DFT results

| compound | space group | expt. | theory | E_form [eV atom⁻¹] |
|---|---|---|---|---|
| BeGe2O5 | Pnnm | - | r2SCAN | -2.06 |
| Al5As3S3 | Pmc21 | - | r2SCAN+rVV10 | -0.87 |
| Ba₃SnO₅ (barium tin oxide) | C2, No. 5 | - | r2SCAN | -2.64 |
| 2H-niobium diselenide | - | - | r2SCAN+rVV10 | -1.01 |
| Ba24Th7TiS56 | Amm2 | - | r2SCAN+rVV10 | -2.00 |
| Be₄HfN₄ (beryllium hafnium nitride) | R3m, No. 160 | - | r2SCAN | -1.23 |
| Sr₅GdMg₆O₁₂ (strontium gadolinium magnesium oxide) | P2₁/m, No. 11 | - | r2SCAN | -2.86 |
| MgCuP | Pnma | - | r2SCAN+rVV10 | -0.52 |
| InZnAsTe | R3m, No. 160 | - | r2SCAN+rVV10 | -0.44 |
| CsIr₃O₆ (cesium iridium oxide) | Cmcm, No. 63 | - | r2SCAN | -0.96 |
| ThMg7B16 | P6/mmm | - | r2SCAN | -0.17 |
| HfGe₂MoTe₃O₂F₁₆ | C2, No. 5 | - | r2SCAN+rVV10 | -2.55 |
| BiAsSe₃ | Pnma, No. 62 | - | HSE06+D3 | -0.24 |
| PbSiC₂ | P3m1, No. 156 | - | PBEsol | 0.85 |
| SnCd₂Li₄GeO₈ | Pm, No. 6 | - | r2SCAN | -1.85 |
| NaIn7V7O28(ClO4) | P1 | - | r2SCANh | -2.04 |
| C40 niobium disilicide | P6₂22, No. 180 | formation enthalpy -32.1 kcal/mol, or -0.464 eV/atom (298 K) | r2SCAN | -0.54 |
| Na₁₂Ag₃InCl₁₆ (sodium silver indium chloride) | Im3̄m, No. 229 | - | r2SCAN+rVV10 | -1.78 |
| La-Ni-Al compound LaNiAl | P6̄2m, No. 189 | - | r2SCAN | -0.49 |
| Ba2Ta15O32 | R-3 | - | r2SCAN | -3.01 |
| Al16Hf7PO39N | P1 | - | r2SCAN0 | -3.32 |
| V₈TlSe₁₄S₂ | Pmm2, No. 25 | - | r2SCAN | -0.85 |
| TmNi₄P₂ (thulium nickel phosphide) | P4₂/mnm, No. 136 | - | r2SCAN | -0.89 |
| FeTiN₂ (iron titanium nitride) | I4₁/amd, No. 141 | - | r2SCAN | -0.98 |
| hexagonal vanadium disilicide | - | formation enthalpy -30 kcal/mol, or -0.434 eV/atom (298 K) | PBEsol | -0.59 |
| MgZn2-type Ru₂Y | - | - | r2SCAN | -0.32 |
| Zr₃₁CrO₁₅N₃₃ | P1, No. 1 | - | r2SCAN | -2.29 |
| Li3Au28Zn18In7 | R3 | - | r2SCAN | -0.25 |
| Zr₂Re₇N₁₄ (zirconium rhenium nitride) | C222₁, No. 20 | - | r2SCAN | -0.50 |
| Nb4RuPt3 | I4/mmm | - | r2SCAN | -0.58 |
| Pt₂Nb₁₄N₁₃ (platinum niobium nitride) | P3m1, No. 156 | - | r2SCAN | -1.18 |
| TiTa₃N₄ (titanium tantalum nitride) | P6̄m2, No. 187 | - | r2SCAN | -1.38 |